r2SCAN+rVV10 predicts that Tl2PaSn2S6 (C2/m) has an average QTAIM atomic volume of Tl of 31.5 Å³, an average QTAIM atomic volume of Pa of 19.0 Å³, an average QTAIM atomic volume of Sn of 20.0 Å³ and an average QTAIM atomic volume of S of 29.7 Å³.

r2SCAN meta-GGA gives AuRhTiZn (P4mm) a hyperbolic window width of 0.00 eV and an average interband ε₂ between 800 and 2500 nm of 46.

r2SCAN meta-GGA predicts that hexagonal C40 titanium disilicide has a resistivity × MFP, worst axis of 16.4 ×10⁻¹⁶ Ω m².

r2SCAN+rVV10 shifted to the HSE06 gap predicts that Ag$_{2}$BaBr$_{8}$Os (P-1) has a zero-frequency electronic refractive index of 2.36, a high-frequency dielectric constant ε$_{∞}$ of 5.58, a real part of the complex refractive index at 589 nm of 2.16, a long-wavelength birefringence of 0.232, a 589 nm birefringence of 0.365 and a direct-transition absorption onset at α = 1 × 10⁴ cm⁻¹ of 1.40 eV.

r2SCAN meta-GGA predicts that AlBaGaZn$_{2}$ (I4mm) has a partial DOS of Ba 5d states at E$_{F}$ per eV and Ba atom of 0.65, a partial DOS of Zn 3d states at E$_{F}$ per eV and Zn atom of 0.012, a partial DOS of Ga 4s states at E$_{F}$ per eV and Ga atom of 0.040, a partial DOS of Ga 4p states at E$_{F}$ per eV and Ga atom of 0.55 and a partial DOS of Al 3p states at E$_{F}$ per eV and Al atom of 0.52.

r2SCAN+rVV10 gives C$_{18}$H$_{14}$N$_{2}$ (Pc) an atomic volume of 9.6 Å³ per atom.

r2SCAN+rVV10 predicts that Ca$_{3}$Sb$_{4}$ (Cmcm) has a plasma frequency ω$_{p}$ of 1.91 eV, an RMS Fermi velocity of 3.33 ×10⁵ m/s, a product of electrical resistivity ρ and carrier mean free path λ of 50.7 ×10⁻¹⁶ Ω m², a lowest plasma frequency ω$_{p}$ of 1.36 eV, a maximum plasma frequency of 2.29 eV and a ρλ along the most favorable axis of 38.8 ×10⁻¹⁶ Ω m².

r2SCAN meta-GGA predicts that GeMgPt$_{2}$ (Cmcm) has an imaginary part of the interband dielectric function at 0.5 eV of 35, an imaginary part of the interband dielectric function at 0.75 eV of 40, an imaginary part of the interband dielectric function at 1 eV of 24, an imaginary part of the interband dielectric function at 1.25 eV of 24, an imaginary part of the interband dielectric function at 1.5 eV of 23 and an imaginary part of the interband dielectric function at 2 eV of 17.

r2SCAN meta-GGA gives GaRh$_{2}$Sc$_{2}$ (Immm) a Rh–Ga nearest-neighbor distance of 2.51 Å and a Sc–Rh nearest-neighbor distance of 2.71 Å.

r2SCAN+rVV10 shifted to the HSE06 gap predicts that AsIn$_{3}$Se$_{6}$ (P-1) has a zero-frequency electronic refractive index of 2.98, a high-frequency dielectric constant ε$_{∞}$ of 8.85, a real part of the complex refractive index at 589 nm of 3.73, a long-wavelength birefringence of 0.201, a 589 nm birefringence of 0.644 and a direct-transition absorption onset at α = 1 × 10⁴ cm⁻¹ of 2.00 eV.

r2SCAN meta-GGA gives MoPdPt$_{14}$ (P4/mmm) an average QTAIM atomic volume of Mo of 11.9 Å³, an average QTAIM atomic volume of Pd of 13.3 Å³ and an average QTAIM atomic volume of Pt of 15.6 Å³.

r2SCAN meta-GGA gives Ti3Zn2Ga2 (Cmmm) a Ti 3d PDOS per atom integrated over occupied states of 3.1, an occupied Ti 3d band centre relative to E$_{F}$ of -1.53 eV, a Zn 3d PDOS per atom integrated over occupied states of 9.9, an occupied Zn 3d band centre relative to E$_{F}$ of -7.50 eV, a Ga 4s PDOS per atom integrated over occupied states of 1.2 and an occupied Ga 4s band centre relative to E$_{F}$ of -6.99 eV.